Simulation summary

compound & symmetry & case & theory & mean density of states in a window of roughly ±0.4 eV centred on E_F [states/eV per atom] \\
\hline
Ge4Ni3PtRh4 & #215 & P = 9 GPa & AM05 & 0.445 \\